First-principles data

TaMoN (P4/nmm), (001) surface plane by the study of adsorption in BEEF-vdW (on RPBE's structures) => BEEF-vdW ensemble standard deviation of the CO adsorption energy 0.13 eV
Pt2Ge (I4/mmm), (001) surface plane by the study of adsorption in BEEF-vdW (on RPBE's structures) => BEEF-vdW ensemble standard deviation of the CO adsorption energy 0.19 eV
NbPt2 (Immm), (110) surface by the study of adsorption in BEEF-vdW (on RPBE's structures) => BEEF-vdW ensemble standard deviation of the CO adsorption energy 0.14 eV
Ca2Rh3As3 (Immm), (001) surface plane by the study of adsorption in BEEF-vdW (on RPBE's structures) => BEEF-vdW ensemble standard deviation of the CO adsorption energy 0.16 eV
LaPt2Al2 (P4/nmm), (112) surface plane, slab: large by the study of adsorption in BEEF-vdW (on RPBE's structures) => BEEF-vdW ensemble standard deviation of the CO adsorption energy 0.14 eV
HfZrSb (Pnma), (210) surface plane by the study of adsorption in BEEF-vdW (on RPBE's structures) => BEEF-vdW ensemble standard deviation of the CO adsorption energy 0.28 eV
WSi (P4/nmm), (110) surface plane, slab: large by the study of adsorption in BEEF-vdW (on RPBE's structures) => BEEF-vdW ensemble standard deviation of the CO adsorption energy 0.12 eV
Zr4AlN2 (Cmcm), (130) surface plane by the study of adsorption in BEEF-vdW (on RPBE's structures) => BEEF-vdW ensemble standard deviation of the CO adsorption energy 0.25 eV
AlB2-type NbB2 (P6/mmm), (0001) surface plane, slab: large by the study of adsorption in BEEF-vdW (on RPBE's structures) => BEEF-vdW ensemble standard deviation of the CO adsorption energy 0.23 eV
La2Rh3Ga (R-3m), (0001) surface by the study of adsorption in BEEF-vdW (on RPBE's structures) => BEEF-vdW ensemble standard deviation of the CO adsorption energy 0.18 eV
V2PtC (P63/mmc), (0001) surface by the study of adsorption in BEEF-vdW (on RPBE's structures) => BEEF-vdW ensemble standard deviation of the CO adsorption energy 0.20 eV
Sr4Nb5O15 (C2/m), (111) surface by the study of adsorption in BEEF-vdW (on RPBE's structures) => BEEF-vdW ensemble standard deviation of the CO adsorption energy 0.15 eV
Ca2Pt7AlP3 (I-4m2), (116) surface plane by the study of adsorption in BEEF-vdW (on RPBE's structures) => BEEF-vdW ensemble standard deviation of the CO adsorption energy 0.11 eV
TaNb6Al (Cmmm), (100) surface, slab: large by the study of adsorption in BEEF-vdW (on RPBE's structures) => BEEF-vdW ensemble standard deviation of the CO adsorption energy 0.23 eV
Zr4Ta2C5 (C2/m), (131) surface plane by the study of adsorption in BEEF-vdW (on RPBE's structures) => BEEF-vdW ensemble standard deviation of the CO adsorption energy 0.36 eV
Zr4V4Ni3Ru (Pm), (001) surface plane, slab: large by the study of adsorption in BEEF-vdW (on RPBE's structures) => BEEF-vdW ensemble standard deviation of the CO adsorption energy 0.26 eV
Pt5Ge2 (C2/c), (100) surface by the study of adsorption in BEEF-vdW (on RPBE's structures) => BEEF-vdW ensemble standard deviation of the CO adsorption energy 0.15 eV
TiV2 (I4/mmm), (110) surface plane, slab: large by the study of adsorption in BEEF-vdW (on RPBE's structures) => BEEF-vdW ensemble standard deviation of the CO adsorption energy 0.20 eV
C54 TiGe2, (131) surface plane by the study of adsorption in BEEF-vdW (on RPBE's structures) => BEEF-vdW ensemble standard deviation of the CO adsorption energy 0.17 eV
Ca2TiPt7P3 (I-4m2), (116) surface plane by the study of adsorption in BEEF-vdW (on RPBE's structures) => BEEF-vdW ensemble standard deviation of the CO adsorption energy 0.11 eV
AlB2-type TiB2 (P6/mmm), (0001) surface plane, slab: large by the study of adsorption in BEEF-vdW (on RPBE's structures) => BEEF-vdW ensemble standard deviation of the CO adsorption energy 0.26 eV
Zr4BN2 (Cmcm), (023) surface plane by the study of adsorption in BEEF-vdW (on RPBE's structures) => BEEF-vdW ensemble standard deviation of the CO adsorption energy 0.26 eV
Hf3ZrO (R3), (0001) surface, slab: large by the study of adsorption in BEEF-vdW (on RPBE's structures) => BEEF-vdW ensemble standard deviation of the CO adsorption energy 0.25 eV
Pt2Ag3 (R-3m), (0001) surface by the study of adsorption in BEEF-vdW (on RPBE's structures) => BEEF-vdW ensemble standard deviation of the CO adsorption energy 0.12 eV